Calculations on A15 Nb₃Te with WC yield an electronic density of states near the Fermi level (within about 0.4 eV) of 0.528 states/eV per atom. Calculations on Ta5W4Pt (P4/mmm) with r²SCAN+SOC yield an electronic density of states near the Fermi level (within about 0.2 eV) of 0.634 states/eV per atom.